DFT results

Calculations on the (100) surface of YScInN3 in Imm2 (10.0 Å film) with PBE+rVV10L (remark: doubtful: it includes the strain energy of another functional's geometry) yield an E_surf of 2.3 J/m².

With GGA-PBEsol, we obtain for monoclinic Ga₃Al₃Sb₂P₄ in Cm (remark: doubtful) a directionally averaged hole effective mass (harmonic mean) of 0.364 mₑ.

Calculations on an ultrathin sheet of trigonal ordered Sn₀.₇₅Ge₀.₂₅Se₂ in P3̄m1 (2L) with r2SCAN+rVV10 yield an E_vac − E_VBM of 6.2 eV.

Calculations on a silicon substitutional on phosphorus in luzonite-type In₀.₂₅Ga₀.₇₅P in P4̄3m (6.25% Si substitution) with r²SCAN yield a calculated largest gap near E_F of 1.275 eV and a calculated E_gap (HOMO-LUMO) of 0.000 eV.

With GGA-PBEsol, we obtain for orthorhombic CoNiGeSi in Pmm2 a DOS within ~0.2 eV of E_F of 0.536 states/eV per atom and a Fermi velocity averaged over the Fermi surface of 3.083 10⁵ m/s.

With HSE06@PBE, we obtain for a strontium substitutional on barium (7-fold site) in orthorhombic Ba₃AlAs₃ in Cmce (1/12 substitution) a calculated largest gap near E_F of 1.232 eV and a calculated E_gap (HOMO-LUMO) of 1.232 eV.

With SevenNet-l3i5+D3(BJ) (machine-learned potential), we obtain for a phosphorus substitutional on oxygen (site 2 of 4) in monoclinic Lu₂TaNbO₈ in P2 (1/16 substitution) an energy of substitution of 6.9 eV.

Calculations on a (100)-oriented tetragonal BaCoNiAs₂ surface in I4̄m2 (8.1 Å thick film) with GGA-PBE yield a total magnetic moment per atom of 0.0 Bohr magnetons per atom.